formula; symmetry; case; method; remark; result
B2 ScPt; Pm-3m; r2SCAN-relaxed structure; r2SCAN with spin–orbit coupling + Boltzmann transport with a constant mean free path; "not checked against measurements; the lattice has imaginary phonons at 295 K in one or more functionals"; "orbital contribution to the transverse MR ratio (3-axis avg., B·λ = 100 T·nm) 0.33 %; orbital contribution to the transverse MR ratio (3-axis avg., B·λ = 1000 T·nm) 13 %; longitudinal orbital magnetoresistance Δρ/ρ at Bℓ = 100 T nm, averaged over three axes 0.072 %; longitudinal orbital magnetoresistance Δρ/ρ at Bℓ = 1000 T nm, averaged over three axes 3.7 %"
α-cristobalite SiO2(101) with 4.9 Q³ silanols/nm²; -; "C atom (in C9H17HfN2O3; bonded to H, 2 C and Hf; one of 5 alike) of the adsorbed product of the step O-Hf(C5H5)(NMe2)2* + O3 → O-Hf(C5H5)(NMe2)(NMeCH2-OOOH)* (earlier: HfCp(NMe2)3 binds at O-H and loses NMe2 as HNMe2), surface coverage 0.61 nm⁻²"; r2SCAN on r2SCAN+rVV10 geometries; the product may have lower forms; "ground-state QTAIM charge of C -0.24 e; Bader charge of C with the core hole (hole charge included) -1.28 e; core-hole-induced increase in the adsorbate's Bader electron count (overestimates CT) 0.11; range of initial-state C 1s core-level shifts among like atoms (max − min) 0.22 eV"